- bare TiN(100), reaction RuCp2 → C10H9Ru* + H* (by C-H scission, with the H going to the surface's N; RuCp2 = bis(cyclopentadienyl)ruthenium) at a full inhibitor layer of butanethiol (bound by BuSH → C4H9S* + ½ H2; 5.6 per nm²), less one molecule per cell,, 1.78 nm² cell, gas at 10 Pa: transition-state theory on optB88-vdW//r²SCAN+rVV10 (remark: not checked against measurements; a higher saddle may lie on the way; an unconfirmed saddle; other bonds change too; the product can fall back, so it assumes a further step that takes 1 s; the reference layer relaxed to a lower form; with estimated vibrations) log10 of the net rate per site in s⁻¹, ignoring competing reactions (150 °C) -39.8, log10 of the net rate per site in s⁻¹, ignoring competing reactions (250 °C) -34.6, log10 of the net rate per site in s⁻¹, ignoring competing reactions (350 °C) -30.9
- bare Ru(0001) surface, reaction HexSH → C6H13S* + H* (by C-H scission; HexSH = hexanethiol), 1.01 nm² supercell, gas pressure 10 Pa: transition-state theory on r²SCAN+rVV10 (remark: this method missed its lab check on sticking probabilities; a lower path may exist; assumes that the H is carried off; with estimated vibrations) log10 of the net rate per site in s⁻¹, ignoring competing reactions (150 °C) 4.3, log10 of the net rate per site in s⁻¹, ignoring competing reactions (250 °C) 4.3, log10 of the net rate per site in s⁻¹, ignoring competing reactions (350 °C) 4.3, log10 of the net rate per site in s⁻¹, ignoring competing reactions (450 °C) 4.3
- a-Al2O3 with a surface OH coverage of 7.2 per nm², reaction [C6H6N]* + MoO2Cl2 → Cl* + [C6H6N]MoO2Cl at a full inhibitor layer of aniline (bound by aniline + OH* → C6H6N* + H2O; 4.5 per nm²), 1.11 nm² supercell, gas pressure 10 Pa: transition-state theory on HSE06-D3(BJ)//r²SCAN+rVV10 (remark: not checked against measurements; from a constrained structure, not a true saddle; one patch of a glass that a learned potential made; the constraint may raise the top; the slab has a lower form; with estimated vibrations) log10 of the net rate per site in s⁻¹, ignoring competing reactions (250 °C) -11.5, log10 of the net rate per site in s⁻¹, ignoring competing reactions (400 °C) -9.0, log10 of the net rate per site in s⁻¹, ignoring competing reactions (550 °C) -7.4
- non-crystalline Si3N4 with 4.3 surface NH2 and 4.3 surface NH per square nanometer, reaction [C5H7O2]* + Hf(MeCp)2Me2 → Me* + [C5H7O2]Hf(MeCp)2Me (Hf(MeCp)2Me2 = dimethylbis(methylcyclopentadienyl)hafnium) at a full inhibitor layer of acetylacetone (enol) (bound by Hacac + NH2* → C5H7O2* + NH3; 3.4 per nm²), 1.16 nm² supercell, gas pressure 10 Pa: transition-state theory on ωB97M-V//r²SCAN+rVV10 (remark: not checked against measurements; from a constrained structure, not a true saddle; its edge-sharing tetrahedra may be unusually reactive; one patch of a glass that a learned potential made; the final products' energy is unknown; the slab has a lower form; with estimated vibrations) log10 of the net rate per site in s⁻¹, ignoring competing reactions (150 °C) -44.6, log10 of the net rate per site in s⁻¹, ignoring competing reactions (250 °C) -36.7, log10 of the net rate per site in s⁻¹, ignoring competing reactions (350 °C) -31.3
- amorphous HfO2 with 6.7 OH per nm², reaction EtI → I* + C2H5* (EtI = iodoethane), 1.19 nm² cell, gas at 10 Pa: transition-state theory on optB88-vdW//r²SCAN+rVV10 (remark: r2SCAN+rVV10 missed its lab check on sticking probabilities; one patch of a glass that a learned potential made; the product can fall back, so it assumes a further step that takes 1 s; with estimated vibrations) log10 of the net rate per site in s⁻¹, ignoring competing reactions (150 °C) -2.9, log10 of the net rate per site in s⁻¹, ignoring competing reactions (250 °C) -2.3, log10 of the net rate per site in s⁻¹, ignoring competing reactions (350 °C) -2.8, log10 of the net rate per site in s⁻¹, ignoring competing reactions (450 °C) -4.1
- bare W(110), reaction HfCl4 → HfCl3* + Cl* at a full inhibitor layer of (dimethylamino)dimethyl(octyl)silane (bound by SiMe2(nOct)(NMe2) → SiC11H26N* + CH3*; 1.3 per nm²), less one molecule per cell,, 1.48 nm² cell, gas at 10 Pa: transition-state theory on rev-vdW-DF2//r²SCAN+rVV10 (remark: not checked against measurements; the product can fall back, so it assumes a further step that takes 1 s; with estimated vibrations) log10 of the net rate per site in s⁻¹, ignoring competing reactions (150 °C) 3.3, log10 of the net rate per site in s⁻¹, ignoring competing reactions (250 °C) 2.8, log10 of the net rate per site in s⁻¹, ignoring competing reactions (350 °C) 2.4
- amorphous SiO2 with 4.1 OH per nm², reaction Ru(PhEt)(Et-chd) → Ru(PhEt)* + Et-chd (Ru(PhEt)(Et-chd) = (1-ethyl-1,4-cyclohexadiene)(ethylbenzene)ruthenium) at a full inhibitor layer of bis(dimethylamino)dimethylsilane (bound by SiMe2(NMe2)2 + H* → SiC4H12N* + C2H7N; 2.1 per nm²), 1.45 nm² cell, gas at 10 Pa: transition-state theory on r²SCAN+rVV10 (remark: not checked against measurements; a spectator ligand has slipped on or left its metal; from a constrained structure, not a true saddle; one patch of a glass that a learned potential made; other bonds change too; the slab has a lower form; the true top may be higher; with estimated vibrations) log10 of the net rate per site in s⁻¹, ignoring competing reactions (150 °C) -28.0, log10 of the net rate per site in s⁻¹, ignoring competing reactions (250 °C) -23.0, log10 of the net rate per site in s⁻¹, ignoring competing reactions (350 °C) -19.7